Simulation summary

crystal  space group  system  functional  result
orthorhombic Ti2MnRh3  #65  -  DFT (r2SCAN)  interband ε2 (0.5 eV) 35; interband ε2 (0.75 eV) 34; interband ε2 (1 eV) 30; interband ε2 (1.25 eV) 30; interband ε2 (1.5 eV) 27; interband ε2 (2 eV) 23
SnBiAs  C2/m  -  r2SCAN+rVV10  mean Bader charge (Sn) 0.50 e; mean Bader charge (Bi) 0.15 e; mean Bader charge (As) -0.65 e
B2 YIn  Pm-3m  -  DFT (r2SCAN)  reflectance (450 nm) 63 %; reflectance (550 nm) 60 %; reflectance (633 nm) 61 %; reflectance (650 nm) 61 %
tetragonal AuIn5Te8  #111  -  r2SCAN+rVV10 shifted to the HSE06 gap  refractive index at long wavelengths 3.16; electronic permittivity 10.0; refractive index at 589 nm 3.61; birefringence at long wavelengths 0.066; birefringence at 589 nm 0.564; onset of direct absorption at 1 per μm 1.02 eV
hexagonal DyZn5  #191  -  DFT (r2SCAN)  mean Bader basin volume (Dy) 17.9 Å³; mean Bader basin volume (Zn) 16.2 Å³
tetragonal Ta2Co2RuIrZn2  #115  Ru-99 Mossbauer data  DFT (r2SCAN)  isomer shift against Ru metal (Ru) -0.12 mm/s; quadrupole coupling (Ru) 0.02 mm/s
cubic Cu3Co3Te2O12  #199  -  r2SCAN+U  magnetic moment 0.30 μB/atom
tetragonal Y2Ni2Rh5Zn  #127  -  DFT (r2SCAN)  formation energy -0.47 eV/atom
orthorhombic Ba2CaCl6  #71  -  r2SCAN+rVV10  mean Bader basin volume (Ba) 26.0 Å³; mean Bader basin volume (Ca) 14.1 Å³; mean Bader basin volume (Cl) 32.1 Å³
Sr2CaPuO6  P21/c  -  hybrid DFT (HSE06)  calculated least direct gap 2.69 eV
orthorhombic MnCo3  #71  -  DFT (r2SCAN)  field gradient Vzz (Mn) -0.66 ×10²¹ V/m²; field gradient's asymmetry (Mn) 0.24; quadrupole coupling size (Mn) 5.28 MHz; highest NQR line (Mn) 1.57 MHz
monoclinic Cu2NiGeSe4  #5  -  DFT (r2SCAN)  electrons per atom (filled shells, Ge 4p) 2.2; electrons per atom (filled shells, Se 4p) 4.7; band centre from the Fermi level (filled shells, Se 4p) -3.94 eV